Formula, Symmetry, Functional, Result
monoclinic Y(CH3ON)2(HCO2)3, No. 5, r²SCAN shifted to the HSE06 gap, refractive index at 589 nm in a direction 24° from the a axis 1.59; refractive index at 589 nm at 43° to the c axis 1.63; RI at 589 nm (along b) 1.63
cubic Ni1 S4 V2, No. 227, r²SCAN, "ε″ (interband, 3 eV) 9.8; ε″ (interband, 5 eV) 7.8"
rhombohedral Cl6 Li1 Pb2 Rb1, No. 146, r²SCAN+rVV10, CBM effective mass 1.00 m0
monoclinic Al1 Te4 Ti2, No. 12, r²SCAN + SOC, μ_orb of Ti (spins ∥ b) -0.010 Bohr magnetons; Ti orbital magnetic moment (spin quantization axis along [0.07 0 1]) -0.006 Bohr magnetons
tetragonal Ba5 Ge1 Si2, No. 140, r²SCAN, plasma frequency 1.42 eV; root-mean-square Fermi velocity 2.82 ×10⁵ m/s; figure of merit ρ0λ 81.0 ×10⁻¹⁶ Ω m²; minimum plasma frequency 0.78 eV; largest intraband plasma frequency 1.64 eV; ρ0λ along the best axis 62.8 ×10⁻¹⁶ Ω m²
tetragonal LiErO2, -, r²SCAN, mean atoms-in-molecules (AIM) basin volume for Li 3.6 Å^3; mean atoms-in-molecules (AIM) basin volume for Er 12.4 Å^3; mean atoms-in-molecules (AIM) basin volume for O 16.5 Å^3
orthorhombic B4 Gd1 Re1, No. 55, r²SCAN, density of states at the Fermi level 0.25 per eV per atom
orthorhombic ordered Cs0.5Rb0.5S, No. 62, r²SCAN+rVV10, electron effective mass along the b axis 0.30 m0; me*[100] 1.4 m0; electron effective mass along c 3.0 m0